compound, symmetry, experiment, functional, result
Tb2Al3C3H2, R3m, -, DFT (r2SCAN), density 5.90 g/cm³; N(EF) 0.162 per eV per atom
YOBr, R-3m, -, DFT (r2SCAN), density 4.75 g/cm³; E_hull (compound itself excluded from the hull) 14 meV per atom; E_coh per atom 5.98 eV atom⁻¹
SnO2 (tin oxide), Pnma, "SnO2 (P42/mnm): cohesive energy 1381.1 kJ/mol (standard enthalpy of atomisation at 298 K); SnO2 (tetragonal, P42/mnm): density 6.95 g/cm³ (293 K)", DFT (r2SCAN), density 6.34 g/cm³; E_hull (compound itself excluded from the hull) 100 meV per atom; E_coh per atom 4.75 eV atom⁻¹
BN, Fmm2, "BN (phase not stated): density 2.25 g/cm³ (ceramic, 0 to 5% porosity)", r2SCAN+rVV10, density 2.32 g/cm³; E_hull (compound itself excluded from the hull) -1248 meV per atom